{"compound": "Si2CN4", "space_group": "Aea2", "system": "Co on C's site", "method": "hybrid DFT (HSE06)", "dNN(Co–N) at q = +1 [Å]": 1.67, "off-center distance of the Co dopant, charge state +1 [Å]": 1.00, "dNN(Co–N) at q = 0 [Å]": 1.68, "off-center distance of the Co dopant, charge state 0 [Å]": 1.06, "dNN(Co–N) at q = -1 [Å]": 1.71, "off-center distance of the Co dopant, charge state -1 [Å]": 0.92}